First-principles data

compound, symmetry, functional, cell volume per atom [Å^3/atom]
NaAg3ZrSe4, No. 215, r²SCAN+rVV10, 27.3